DFT results

The etch step (*O)3Si(OH) + HF(g) + H2O(g) → (*O)2SiF(OH) + *OH + H2O(g) (HF breaking the Si-O back bond, with H2O as the proton's relay) on a-SiO2 (1.4 free OH nm⁻²) (at the Si that starts bonded to O at 1.62, O at 1.63, O at 1.65 and O at 1.66 Å, whose 1.66 Å bond breaks, 1.45 nm² cell) was studied in transition-state theory on HSE06-D3(BJ)//r2SCAN+rVV10 with a ωB97M-V cluster correction (remark: r2SCAN+rVV10 missed its lab check on barriers; one patch of a glass that a learned potential made; one site of one small amorphous model; the surface is metastable, as it has a lower form), where its log10 of the elementary-step rate constant in s⁻¹ from the adsorbed state at T = 25 °C equals 0.9, its log10 of the elementary-step rate constant in s⁻¹ from the adsorbed state at T = 250 °C equals 5.6 and its log10 of the elementary-step rate constant in s⁻¹ from the adsorbed state at T = 600 °C equals 8.0.